Simulation summary

* a free-standing (001) film of 8 cation layers cut from polar orthorhombic (Pca21) Hf0.5Zr0.5O2, polar axis c, Hf and Zr in alternate planes, with 2 H2O taken up on each face per 26 Å² cell, faces named by its polarization as cut: one-shot HSE06 on r²SCAN+rVV10 orbitals and geometries (remark: not checked against measurements) energy of the crystal that it was cut from relative to the bulk monoclinic (P21/c) phase 66.7 meV per cation
* freestanding HfO$_2$ membrane with (001) faces and 6 cation layers, derived from the polar oIII polymorph (Pca2_1), 1 × (2 Cl in place of one O) on each side of the 26 Å² cell, polar c-axis, sides named by the as-cut polarization direction: one-shot HSE06 on r²SCAN+rVV10 orbitals and geometries (remark: not checked against measurements) energy of the crystal that it was cut from relative to the bulk monoclinic (P21/c) phase 71.9 meV per cation
* free-standing (100) slab of tetragonal (P42/nmc) ZrO$_2$ with 6 cation layers, Miller indices referred to a 3.6 × 3.6 × 5.2 Å cell, clean surface: r²SCAN on r²SCAN+rVV10 geometries (remark: not checked against measurements) energy of the crystal that it was cut from relative to the bulk monoclinic (P21/c) phase 79.8 meV per cation